Calculated properties

1. TiC (100) (Fm-3m)/Hg3S2Cl2 (100) (I2_13): r2SCAN+rVV10 (remark: this method failed a lab check: work of separation) ideal work of separation 0.668 J/m^2
2. LiI (100) (Fm-3m)/SnO (001) (P4/nmm): r2SCAN+rVV10 ideal work of separation 0.179 J/m^2, smallest cross-interface atomic separation 3.87 angstrom, interfacial dipole shift -0.160 eV
3. RbBr (100) (Fm-3m)/Rb2S5 (001) (P2_12_12_1): r2SCAN+rVV10 ideal work of separation 0.279 J/m^2, smallest cross-interface atomic separation 3.37 angstrom, interfacial dipole shift -0.146 eV
4. Fm-3m VN(100) on P4/mmm TiAlN2(001) [rock salt (100)]: r2SCAN+rVV10 ideal work of separation 3.84 J/m^2, smallest cross-interface atomic separation 2.02 angstrom, Φ(VN) − Φ(TiAlN2) 2.13 eV
5. CaF2 (110) (Fm-3m)/LaTaO4 (100) (P2_1/c): r2SCAN+rVV10 ideal work of separation 1.73 J/m^2, smallest cross-interface atomic separation 2.29 angstrom, interfacial dipole shift -0.754 eV
6. R-3m MgCN2(01-12) on P21/c TaON(100): r2SCAN+rVV10 ideal work of separation 0.911 J/m^2, smallest cross-interface atomic separation 1.97 angstrom, interfacial dipole shift -1.38 eV
7. SrSe (100) (Fm-3m)/KGa3 (112) (I-4m2): r2SCAN+rVV10 ideal work of separation 0.473 J/m^2, smallest cross-interface atomic separation 2.68 angstrom, interfacial dipole shift -0.226 eV
8. BaSrTi2O6 (100) (I4mm) [perovskite (110)]/CdTe (110) (F-43m): r2SCAN+rVV10 ideal work of separation 0.576 J/m^2, smallest cross-interface atomic separation 2.23 angstrom, interfacial dipole shift -0.755 eV
9. Fd-3m C(100) on Cmce Bi2TeO6(010), fit 2: r2SCAN+rVV10 ideal work of separation 4.36 J/m^2, smallest cross-interface atomic separation 1.23 angstrom
10. YSi (010) (Cmcm)/Co2MnSi (110) (Fm-3m): r2SCAN+rVV10 ideal work of separation 2.37 J/m^2, smallest cross-interface atomic separation 2.62 angstrom, Φ(YSi) − Φ(Co2MnSi) -2.35 eV
11. Pnma MoO3(100) on P4/nbm BaAl2Te4(100): r2SCAN+rVV10 ideal work of separation 0.156 J/m^2, smallest cross-interface atomic separation 2.98 angstrom, interfacial dipole shift 0.636 eV
12. BaMoO3 (100) (Pm-3m)/MgO (100) (Fm-3m): r2SCAN+rVV10 (remark: this method failed a lab check: work of separation) ideal work of separation 2.40 J/m^2
13. NaF (100) (Fm-3m)/AlO2H (100) (Pnma), coincidence cell 2: r2SCAN+rVV10 ideal work of separation 0.397 J/m^2, smallest cross-interface atomic separation 1.62 angstrom, interfacial dipole shift -0.837 eV
14. Ni3S2 (10-11) (R32)/BaSnO3 (100) (Pm-3m): r2SCAN+rVV10 (remark: this method failed a lab check: work of separation) ideal work of separation 1.27 J/m^2
15. R-3m Bi4Se3(0001) on P42/mnm GeO2(100): r2SCAN+rVV10 (remark: this method failed a lab check: work of separation) ideal work of separation 0.323 J/m^2
16. BaCl2 (101) (Pnma)/SnSe (100) (Pnma): r2SCAN+rVV10 ideal work of separation 0.222 J/m^2, smallest cross-interface atomic separation 3.25 angstrom, interfacial dipole shift 0.385 eV